Computed values

According to r2SCAN+rVV10, amorphous Ge30Te50S20 (remark: a learned potential made the glass) has an average BEC of Ge of 2.31 e, an average BEC of S of -2.05 e and an average BEC of Te of -0.53 e.
According to r2SCAN, glassy Hf-Mg-O (cation ratio Hf:Mg = 67:33) (remark: a learned potential made the glass) has a static k value of 16.291.
At the a learned potential level, glassy Si$_{21.1}$Y$_{10.9}$Sc$_{4.4}$O$_{60.4}$N$_{3.2}$ shows a density (d) of 3.424 g/cm³, a total atomic number density of 74.394 atoms/nm³ and a cation coordination number (average) of 4.991.
According to r2SCAN+rVV10, glassy Te-Sb-Se (16 at.% Sb and 15 at.% Se, balance Te) (remark: a learned potential made the glass) has a mass per unit volume of 5.667 g/cm³, an elastic modulus of 19.236 GPa, a mean number of nearest neighbours of 2.437, an average bond length d$_{avg}$ of 2.818 Å and a ΔE$_{f}$ of 0.040 eV/atom.
According to r2SCAN, a Li$_\text{i}$ center in glassy Al$_{2}$HfO$_{5}$ (average over sites, Fermi level at the valence band maximum, chemical potential of Li set to bcc metal) (remark: the same calculation in HSE06 failed its lab check; a learned potential made the glass) has a formation energy in charge state +1 of -4.14 eV and a formation energy in charge state 0 of -0.03 eV.
According to r2SCAN+rVV10, glassy Ti-Bi-Ge-O (cation ratio Ti:Bi:Ge = 50:45:5) (remark: a learned potential made the glass; this method failed its lab check; its conductivities tend to be low) has a κ$_{AF}$ at 600 K of 0.869 W/m-K.
At the r2SCAN+rVV10 level, glassy Sb-Te-Ga-S (30 at.% Te, 6 at.% Ga and 6 at.% S, balance Sb) (remark: a learned potential made the glass) shows a mass per unit volume of 5.842 g/cm³, an elastic modulus of 28.437 GPa, a mean number of nearest neighbours of 2.893, an average bond length d$_{avg}$ of 2.829 Å and a ΔE$_{f}$ of -0.013 eV/atom.
According to r2SCAN, amorphous Sn78Ga13Zn9 oxide (remark: a learned potential made the glass) has a static k value of 14.155.
At the r2SCAN+rVV10 level, glassy Mg-Si-O (cation ratio Mg:Si = 50:50) (remark: a learned potential made the glass) shows a c$_{v}$ (harmonic, 100 K) of 0.277 J/(g K), a c$_{v}$ (harmonic, 150 K) of 0.454 J/(g K), a c$_{v}$ (harmonic, 200 K) of 0.599 J/(g K), a c$_{v}$ (harmonic, 250 K) of 0.715 J/(g K), a c$_{v}$ (harmonic, 300 K) of 0.807 J/(g K) and a c$_{v}$ (harmonic, 400 K) of 0.939 J/(g K).
At the r2SCAN level, melt-quenched amorphous Ni-Ta-P (40 at.% Ta and 6 at.% P, balance Ni) (remark: a learned potential made the glass; some cells are partly ordered; not converged) shows a thermopower at 300 K of 0.5 μV K⁻¹.
According to a learned potential, glassy Si$_{15.4}$Mg$_{14.5}$Y$_{9.4}$Ti$_{3.4}$O$_{39.5}$N$_{17.8}$ has a density (d) of 3.552 g/cm³, a total atomic number density of 80.295 atoms/nm³ and a cation coordination number (average) of 4.918.
At the r2SCAN+rVV10 level, glassy La$_{27.7}$Al$_{17.7}$O$_{27.9}$N$_{26.8}$ (remark: a learned potential made the glass) shows a c$_{v}$ (harmonic, 100 K) of 0.172 J/(g K), a c$_{v}$ (harmonic, 150 K) of 0.247 J/(g K), a c$_{v}$ (harmonic, 200 K) of 0.303 J/(g K), a c$_{v}$ (harmonic, 250 K) of 0.345 J/(g K), a c$_{v}$ (harmonic, 300 K) of 0.375 J/(g K) and a c$_{v}$ (harmonic, 400 K) of 0.414 J/(g K).